DFT results

We ran DD-r2SCAN on Al on Hf's site next to a vacancy of O in monoclinic HfO2 (P21/c) (on the O site with 4 Hf neighbours at a mean 2.20 Å, net spin 0 μB at charge -1 and 1 μB at charge -2) (remark: the pair isn't bound at some charges; from an extrapolated curve; such values missed their lab check) and found that its reorganisation energy λ for q = -2, starting at the q = -1 equilibrium geometry is 0.76 eV and its Huang–Rhys S of the final charge state -2 after a vertical transition at the geometry of charge state -1 is 20. We ran PW6B95-D3(BJ)//ωB97X-D3(BJ) on the gas-phase protolysis Pt(CH2CHCH2)2 + CH3C(O)OH → Pt(CH2CHCH2)(CH3C(O)O) + CH3CHCH2 (remark: the same calculation in ωB97M-V missed its lab check on transition metals' reaction enthalpies) and found that its enthalpy change from reactants to products at 298 K is -10.3 kJ/mol. When silicon-site palladium (Pd_Si) in 4H-SiC (4H polytype, charge +2, on the Si site with 4 C at 1.89 to 1.90 Å, atom: Si with 4 C at 1.87 to 1.90 Å, 3.1 Å from the defect) is calculated with r2SCAN meta-GGA, the ground-state Bader charge of Si is 2.72 e and the Δq_Bader(Si) relative to the pristine bulk is -0.01 e. We ran r2SCAN+rVV10 on the α-quartz SiO2(0001) surface bearing 9.7 F/nm², after uptake of 4.2 HF/nm² (1.44 nm² supercell) (remark: a rebuilt layer, which a real surface needn't reach; from a provisional projection) and found that its mean F-Si ICOHP for added fluorine bonded to 1 Si is -9.19 eV and its ⟨ICOBI⟩(F–Si), added F, CN_Si = 1 is 0.68. When NaCl-type MgO with 4 Zn substituted for Mg per 16 formula units (one quasi-random cell, stress-free, space group Fmm2) is calculated with r2SCAN+rVV10 (remark: not checked against measurements), the effective CN of Zn atoms is 6, the largest deviation of Zn from its ideal lattice site is 0.01 Å and the largest deviation of O from its ideal lattice site is 0.04 Å. We ran r2SCAN+rVV10 on the reaction H(g) + F* → HF(g) (abstraction by a radical) at a surface C atom on otherwise hydrogen-terminated diamond(111) (co-adsorbed H on an adjacent C, slab supercell with 0.88 nm² surface area per side) (remark: this method missed its lab check on barriers) and found that its barrier height referenced to the adsorbed state is 0.67 eV, its energy of the transition state above the separated reactants is 0.63 eV, its backward barrier from the adsorbed products is 1.56 eV and its effective energy barrier including the desorption step (largest climb from any state to any later state) is 0.67 eV. We ran optB88-vdW on rev-vdW-DF2 geometries on an ordered monolayer of the amine C4H11N (R-NH2 → RNH2*, R = butyl) on clean Al(111) (grafting density 4.84 molecules/nm², 1 per simulation cell) (remark: not checked against measurements; noisy by about 0.05 eV) and found that its work function of the bare surface is 4.26 eV. We ran PBEsol on HSE06 geometries on aluminum-site hafnium neighboring aluminum-site hafnium (Hf_Al–Hf_Al) in θ-Al2O3 (charge +1, spin 1/2, on the Al site with 6 O at a mean 1.93 Å and the Al site with 6 O at a mean 1.93 Å, about Cs symmetry, nucleus: Al with 4 O at 1.74 to 1.78 Å, 3.25 Å from the atom with the most spin, mean of 2 alike) and found that its ²⁷Al nuclear quadrupole coupling constant (NQCC) is 4.86 MHz and its spin-up minus spin-down electron count in the atom's Voronoi cell is 0.003 electrons.